Formula	System	Method	Remark	Result
Mo(110) with one threefold-site O atom per two top-layer Mo atoms (2×1 periodicity)	surface Mo atom (bonded to O and 10 Mo, and to C of the adsorbate; 1.1 Å below the adsorbate-free surface's top heavy atom) beside intact adsorbed benzaldehyde, coverage 0.89 per nm²	r2SCAN+rVV10	-	d_Mo-O 2.14 Å; length of the shortest molybdenum–molybdenum bond 2.62 Å; d_max(Mo–Mo) 3.22 Å; d(Mo–C_ads) 2.25 Å
hydroxylated MgO(111), with 13.1 bridging OH per nm²	Mo atom (in ClMoO2; bonded to 2 O and Cl, and to 3 O of the surface) of the adsorbed product of the step O-H* + MoO2Cl2 → O-MoO2Cl* + HCl, coverage 1.09 per nm²	r2SCAN+rVV10	the product may have lower forms	d_Mo-O 1.70 Å; d_Mo-Cl 2.44 Å; shortest Mo–O_surf bond distance 1.85 Å; longest Mo–O(surf) bond length 2.42 Å; height above the topmost non-hydrogen atom of the adsorbate-free surface 1.6 Å